Within r²SCAN+rVV10 with HSE06 band edges, Ba2ZnO3(010) covered by BaZnO2(01-12) is found to have a VBO (film relative to the substrate) of -0.497 eV and a CBO (film relative to the substrate) of -0.986 eV.
Within r²SCAN+rVV10 with HSE06 band edges, InP(110) covered by cubic HfO2(110) is found to have a VBO (film relative to the substrate) of -2.94 eV and a CBO (film relative to the substrate) of 1.11 eV.
P63mc CdSe(10-10) on P21/m V2O5(001) was studied in r²SCAN+rVV10 with HSE06 band edges, where its VBO (film relative to the substrate) equals 2.22 eV and its CBO (film relative to the substrate) equals 0.844 eV.
Within r²SCAN+rVV10 with HSE06 band edges, FeP2(101) covered by SrBi2Ta2O9(100) is found to have a VBO (film relative to the substrate) of -1.97 eV and a CBO (film relative to the substrate) of 0.149 eV.
KNdS2(10-14) covered by AlInAs2(100) [zincblende (110)] was studied in r²SCAN+rVV10 with HSE06 band edges (remark: 4f levels left out), where its VBO (film relative to the substrate) equals 1.69 eV and its CBO (film relative to the substrate) equals 0.0116 eV.
tetragonal BaTiO3(100) covered by Bi2O2S(011) was studied in r²SCAN+rVV10 with HSE06 band edges, where its VBO (film relative to the substrate) equals 1.05 eV and its CBO (film relative to the substrate) equals -0.896 eV.
InGaAs2(112) [zincblende (110)] covered by WS2(0001) was studied in r²SCAN+rVV10 with HSE06 band edges, where its VBO (film relative to the substrate) equals -0.411 eV and its CBO (film relative to the substrate) equals 0.534 eV.
Within r²SCAN+rVV10 with HSE06 band edges, Ga2Se3(010) covered by NaTmS2(10-14) (remark: 4f levels left out) is found to have a VBO (film relative to the substrate) of -1.12 eV and a CBO (film relative to the substrate) of -0.0122 eV.
Within r²SCAN+rVV10 with HSE06 band edges, GdVO4(100) covered by Hf2N2S(0001) (remark: 4f levels left out) is found to have a VBO (film relative to the substrate) of 2.94 eV and a CBO (film relative to the substrate) of 0.233 eV.
P42/mmc PtS(110) on I-42d CuBSe2(101) was studied in r²SCAN+rVV10 with HSE06 band edges, where its VBO (film relative to the substrate) equals -0.178 eV and its CBO (film relative to the substrate) equals -0.956 eV.
P4bm Ba2TiSi2O8(110) on P63mc AlN(10-10) was studied in r²SCAN+rVV10 with HSE06 band edges, where its VBO (film relative to the substrate) equals -1.74 eV and its CBO (film relative to the substrate) equals -1.52 eV.
Within r²SCAN+rVV10 with HSE06 band edges, Fm-3m Mg2Sn(111) on I4/mmm Ba2ZnN2(101), fit 2 is found to have a VBO (film relative to the substrate) of 1.39 eV and a CBO (film relative to the substrate) of 0.248 eV.
Within r²SCAN+rVV10 with HSE06 band edges, InS(100) covered by Ta3N5(001) is found to have a VBO (film relative to the substrate) of 0.250 eV and a CBO (film relative to the substrate) of 0.598 eV.
Within r²SCAN+rVV10 with HSE06 band edges, I4/mmm RbAgO(110) on I41/a CaWO4(001) is found to have a VBO (film relative to the substrate) of 2.48 eV and a CBO (film relative to the substrate) of -0.220 eV.
Pnnm CaCl2(100) on P63mc BeO(11-20), fit 2 was studied in r²SCAN+rVV10 with HSE06 band edges, where its VBO (film relative to the substrate) equals 0.561 eV and its CBO (film relative to the substrate) equals -1.99 eV.
AlInN2(010) [wurtzite (10-10)] covered by tetragonal GeO2(101), coincidence cell 3 was studied in r²SCAN+rVV10 with HSE06 band edges, where its VBO (film relative to the substrate) equals -1.25 eV and its CBO (film relative to the substrate) equals -0.0135 eV.
hexagonal BN(0001) covered by TeO2(101) was studied in r²SCAN+rVV10 with HSE06 band edges, where its VBO (film relative to the substrate) equals -0.185 eV and its CBO (film relative to the substrate) equals -1.58 eV.
Within r²SCAN+rVV10 with HSE06 band edges, P63/mmc BN(0001) on R-3m SrUO4(01-12) is found to have a VBO (film relative to the substrate) of 0.632 eV and a CBO (film relative to the substrate) of 2.79 eV.
When the interface of SnO2 with SrTiO3 is measured, the valence band offset is 0.85 eV (SrTiO3's edge is the higher). Within r²SCAN+rVV10 with HSE06 band edges, SrTiO3(110) covered by SnO2(110) is found to have a VBO (film relative to the substrate) of -0.966 eV and a CBO (film relative to the substrate) of -1.45 eV.
Within r²SCAN+rVV10 with HSE06 band edges, Pnma GdAlO3(001) on C2/m SrBi2O4(100) (remark: 4f levels left out) is found to have a VBO (film relative to the substrate) of -0.973 eV and a CBO (film relative to the substrate) of 2.33 eV.
CdTe(100) covered by RbCl(100) was studied in r²SCAN+rVV10 with HSE06 band edges, where its VBO (film relative to the substrate) equals -2.70 eV and its CBO (film relative to the substrate) equals 2.30 eV.
Within r²SCAN+rVV10 with HSE06 band edges, Sr3GaN3(0001) covered by SnTe(111) is found to have a VBO (film relative to the substrate) of 1.71 eV and a CBO (film relative to the substrate) of 0.545 eV.
CuBSe2(101) covered by AlP(110) was studied in r²SCAN+rVV10 with HSE06 band edges, where its VBO (film relative to the substrate) equals -1.01 eV and its CBO (film relative to the substrate) equals -1.09 eV.
Within r²SCAN+rVV10 with HSE06 band edges, CdTe(110) covered by cubic GaN(110) is found to have a VBO (film relative to the substrate) of -1.07 eV and a CBO (film relative to the substrate) of 0.646 eV.